First-principles data

1T-hafnium diselenide (No. 164), +1.6% uniaxial strain along [11-20], other dimensions held | PBE+D3(BJ) | lowest optical phonon at the zone centre (negative if imaginary) 95.84 cm⁻¹
cubic perovskite barium titanate, -1.6% biaxial strain in the (001) plane | PET-MAD-S 1.6 (machine-learned potential) | lowest optical phonon at the zone centre (negative if imaginary) -236.3 cm⁻¹
ordered Hf0.2Ti0.8N (No. 166) | SevenNet-l3i5 (machine-learned potential) | lowest optical phonon at the zone centre (negative if imaginary) 96.27 cm⁻¹
PbCdSe2 (No. 166) | SevenNet-0 (machine-learned potential) | lowest optical phonon at the zone centre (negative if imaginary) 48.88 cm⁻¹
ordered Ge0.5Sn0.5O2 (No. 65), +3% uniaxial strain along [010], other dimensions held | rigid-ion Morse (force field) | lowest optical phonon at the zone centre (negative if imaginary) 145.3 cm⁻¹
TiS (P63/mmc) | r2SCAN meta-GGA | lowest optical phonon at the zone centre (negative if imaginary) 244.8 cm⁻¹
YAlN2 (P4/mmm) | DFT (PBE) | lowest optical phonon at the zone centre (negative if imaginary) -298.1 cm⁻¹
3R-molybdenum disulfide | optB88-vdW | lowest optical phonon at the zone centre (negative if imaginary) 275.9 cm⁻¹